Crystal  System  Method  Remark  Ionisation energy (mean of both faces) [eV]  Electron affinity (mean of both faces) [eV]  Theoretical band gap (counting any surface states) [eV]
a free-standing (010) film of 2 cation layers cut from polar orthorhombic (Pca21) Hf0.5Zr0.5O2  polar axis c, Hf and Zr in alternate planes, in-plane lattice relaxed, with areas as cut, bare  one-shot HSE06 on r2SCAN+rVV10 orbitals and geometries  not checked against measurements; the film left that phase as it relaxed, and what it became depends on the search; the k-mesh can miss a band edge  9.43  2.85  6.58